First-principles data

Within HSE06 on r2SCAN geometries, a Zn atom (neighbours O at 1.93, 1.94 and 1.97 Å; H at 1.69 Å; nearest metal Zn at 2.79 Å; 1.69 Å from the defect) at an O vacancy holding one H (charge +1; as H on metal; the missing O was bonded to 1 In, 1 Ga and 1 Zn; nearest metals In at 1.7 Å, Ga at 2.1 Å, Zn at 2.2 Å, Zn at 2.8 Å and Ga at 3.0 Å) in a-InGaZnO4 (cooling rate 3 K/ps) (remark: such values missed their lab check; a learned potential made the glass; the sign means little, as η is near 1) is found to have a ⁶⁷Zn quadrupole coupling C_Q (eQV_zz/h) of -9.7 MHz and a quadrupole asymmetry parameter η of 0.93.